Computed values

| formula | case | functional | remark | net Rh GPC at 100 °C [atoms/nm²] |
|---|---|---|---|---|
| Rh deposition on the Rh(111) surface by thermal ALD with CpRh(ethylene)2/O2/CH3OH cycles | doses: 10 Pa for 2 s then 100 Pa for 10 s then 100 Pa for 10 s, with 5 s purges | a mean-field microkinetic model on rev-vdW-DF2 (worse than guessing on published processes) | this model missed its lab check; depends on steps whose barriers are unknown; the model has no sink for the precursor's carbon, so any that stays limits growth; self-limited growth, with solid C favoured | 0.25 |